First-principles data

Crystal & Symmetry & Theory & Result \\
\hline
Nb1 Rh5 Zr6 & Immm & r2SCAN meta-GGA & average QTAIM atomic volume of Zr 14.0 Å3; average QTAIM atomic volume of Nb 20.0 Å3; average QTAIM atomic volume of Rh 22.2 Å3 \\
LaPd2SbAs & P4/nmm & r2SCAN meta-GGA & real part of the dielectric function at 633 nm 3.9; imaginary part of the dielectric constant at a wavelength of 633 nm 14 \\
CmHBr2 & P63/mmc & r2SCAN+rVV10 & Cm–H nearest-neighbor distance 2.26 Å; Cm–Br nearest-neighbor distance 2.98 Å \\
S8 Tl3 U3 V1 & R$\bar{3}$m & r2SCAN+rVV10 & N(E$_{F}$) including spin-orbit coupling 0.26 per eV per atom \\
Cd1 Cu1 O2 Rb1 & P2/c & HSE06 hybrid DFT & theoretical E$_{g}$ 2.8 eV \\
Cs3BAs2 & C2/c & r2SCAN+rVV10 & nearest-neighbour B–As distance 1.87 Å; nearest-neighbour Cs–B distance 3.40 Å \\
C2 Ti1 V2 & Immm & r2SCAN meta-GGA & electronic DOS at the Fermi energy 0.36 per eV per atom \\
Rb2CuTaTe4 & Fddd & r2SCAN+rVV10 & main component V$_{zz}$ of the EFG tensor at Rb -1.65 ×10²¹ V/m²; Rb quadrupolar asymmetry parameter η$_{Q}$ 0.35; magnitude of the Rb quadrupole coupling constant 5.33 MHz; highest Rb NQR frequency 2.72 MHz; main component V$_{zz}$ of the EFG tensor at Cu -1.47 ×10²¹ V/m²; Cu quadrupolar asymmetry parameter η$_{Q}$ 0.27 \\
Gd$_{2}$Si$_{2}$O$_{7}$ (gadolinium pyrosilicate) & Pnma & r2SCAN shifted to the HSE06 gap & index of refraction for a-polarized light (589 nm) 1.74; refractive index for 589 nm light polarised parallel to the b-axis 1.75; n$_{c}$(589 nm) 1.74 \\
In1 N1 Zr3 & P$\bar{1}$ & r2SCAN meta-GGA & magnetic moment 0.1 Bohr magnetons per atom \\
Na$_{2}$Ni(SeO$_{4}$)$_{2}$·2H$_{2}$O & P$\bar{1}$ & r2SCAN+U & main component V$_{zz}$ of the EFG tensor at Na -0.91 ×10²¹ V/m²; Na quadrupolar asymmetry parameter η$_{Q}$ 0.66; magnitude of the Na quadrupole coupling constant 2.28 MHz; highest Na NQR frequency 1.22 MHz; main component V$_{zz}$ of the EFG tensor at Ni -4.46 ×10²¹ V/m²; Ni quadrupolar asymmetry parameter η$_{Q}$ 0.25 \\
In2 S1 Te3 Zn1 & P1 & HSE06 hybrid DFT & theoretical smallest valence-to-conduction band separation at the same k-point 1.70 eV; theoretical band gap including spin-orbit coupling 1.48 eV; theoretical direct gap E$_{g}$,dir with spin-orbit coupling included 1.48 eV \\
InTi4Se8 & F-43m & r2SCAN meta-GGA & largest sphere-integrated spin magnetic moment 0.58 Bohr magnetons; stabilization energy of the best altermagnetic state over the best competing magnetic state -46 meV per magnetic atom \\
P2 Rh4 Sr1 & P4$_{2}$/mnm & r2SCAN meta-GGA & imaginary part of the interband dielectric function at 3 eV 10; imaginary part of the interband dielectric function at 5 eV 5.5 \\
Ca2Pd2Pt & C2/c & r2SCAN meta-GGA & CIELAB lightness L* 75; a* (CIELAB colour) 1; b* -1; C*$_{ab}$ 1 \\
Mo3 Nb2 V2 & C2/m & r2SCAN meta-GGA & reflectance at 450 nm 59 %; reflectance at 550 nm 62 %; reflectance at 633 nm 63 %; reflectance at 650 nm 63 % \\